Simulation summary

Compound, System, Functional, Minimum Zn-Ru internuclear distance [Å], Minimum Zn-Zn distance [Å], Bader charge on the zinc solute [e], "Δδn (normal expansion, relative to clean GB) [Å]"
Zn at a (10-13)[1-210] STGB in hcp Ru, "substitutional at Ru site, 4.5 solute atoms/nm²", r2SCAN, 2.51, 2.70, 0.27, -0.02